## cubic diamond (C), Pd at a substitutional site, charge -1, spin 3/2, about Td symmetry, nucleus: C with 4 C at 1.54 Å, 4.62 Å from the atom with the most spin, mean of 4 alike
hybrid DFT (HSE06) results
¹³C hyperfine A-tensor eigenvalue closest to zero: 1.47 MHz
intermediate-magnitude principal value of the ¹³C hyperfine tensor: 1.47 MHz
largest-magnitude principal component of the carbon-13 HFC tensor: 1.83 MHz
core contribution to A_iso(¹³C): -0.01 MHz

## 4H-SiC in P6_3mc, B–Mg complex (B_Si–Mg_Si), 4H polytype, charge 0, spin 3/2, on the quasi-cubic site of Si and the quasi-cubic site of Si, about C1 symmetry, nucleus: C with 1 B at 1.67 Å, 2 Si at 1.88 to 1.89 Å and 1 Mg at 2.12 Å, with the most spin
hybrid DFT (HSE06) results
remark: the ground state is unsure
¹³C hyperfine A-tensor eigenvalue closest to zero: 1.96 MHz
intermediate-magnitude principal value of the ¹³C hyperfine tensor: 2.94 MHz
largest-magnitude principal component of the carbon-13 HFC tensor: 53.0 MHz
core contribution to A_iso(¹³C): -20.6 MHz

## alpha-Al2O3 in R-3c, C–C complex (C_Al–C_O), charge 0, spin 1/2, about C1 symmetry, nucleus: C with 1 C at 1.34 Å and 3 Al at 2.06 to 2.23 Å, part of the defect and with the most spin
hybrid DFT (HSE06) results
¹³C hyperfine A-tensor eigenvalue closest to zero: -16.9 MHz
intermediate-magnitude principal value of the ¹³C hyperfine tensor: -25.4 MHz
largest-magnitude principal component of the carbon-13 HFC tensor: 181 MHz
core contribution to A_iso(¹³C): -79.6 MHz